Simulation summary

At the optB88-vdW level, a sheet of ZrTiHf4S12 shows a mixing energy relative to isostructural ZrHf2S6 and TiHf2S6 sheets of 2.424 meV/atom.